Calculated properties

copper gallium aluminum oxide CuGa$_{14}$AlO$_{24}$ [P1] | DFT (r2SCAN) | formation enthalpy -2.06 eV/atom
intermetallic GdCu$_5$Al$_7$ [Imm2] | DFT (r2SCAN) | D$_{calc}$ 5.78 g/cc | energy above the lowest-energy combination of other phases -13 meV/atom | cohesive energy 4.11 eV/atom | N(E$_F$) 0.23 per eV per atom
CaLaMnNbO$_6$ [Pc] | hybrid DFT (HSE06) | calculated E$_g$ (direct) 3.30 eV | calculated fundamental gap including spin–orbit effects 3.27 eV
TlLaTe4 [P4/nbm] | DFT (r2SCAN) | formation enthalpy -0.92 eV/atom
rubidium copper tin telluride Rb$_2$Cu$_2$SnTe$_4$ [Ibam] | hybrid DFT (HSE06) | calculated E$_g$ (direct) 1.24 eV | calculated fundamental gap including spin–orbit effects 1.05 eV
orthorhombic AuLa3N [No. 62] | DFT (r2SCAN) | shear modulus μ 27 GPa | Young's modulus 73 GPa
(010) intermetallic MoGa$_2$ surface [Cmcm] | RPBE | energy of oxygen adsorption with the revised Perdew–Burke–Ernzerhof (RPBE) functional 0.56 eV
SiTeS [P2$_1$/c] | hybrid DFT (HSE06) | calculated E$_g$ 2.66 eV
(111) intermetallic TiNiIr$_2$ surface [P4/mmm] | DFT (r2SCAN) | E$_{ad}$ of F using r²SCAN -1.276 eV
lanthanum copper silicide LaCu$_5$Si$_3$ [Cmcm], (113) facet | DFT (r2SCAN) | r2SCAN molecular adsorption energy of NH$_3$ -1.03 eV
V3W4Mo4 [C2/m], (010) surface | DFT (r2SCAN) | surface energy 3.24 J/m2
Sb$_{10}$Se$_3$ [R-3m] | r2SCAN+D4 | D$_{calc}$ 6.27 g/cc | energy above the lowest-energy combination of other phases 21 meV/atom | N(E$_F$) 0.07 per eV per atom
intermetallic Fe$_2$Co$_3$Al [Cmmm] | DFT (r2SCAN) | Wulff shape elongation 1.01 | flatness of the crystal's equilibrium form 1.05 | area-averaged γ of the equilibrium crystal shape (ECS) 2.641 J/m2 | E$_f$ of a 5 nm nanoparticle -0.082 eV/atom | Wadell sphericity of the Wulff polyhedron 0.94
Sc$_2$AsSe [P6$_3$/mmc] | hybrid DFT (HSE06) | calculated E$_g$ 0.00 eV
intermetallic Ni$_4$Cu$_5$ [P-3m1] | r2SCAN+rVV10 | compression modulus 195 GPa
(111)-oriented tetragonal SnHgNa2Te4 surface [No. 82] | r2SCAN+rVV10 | surface energy 0.31 J/m2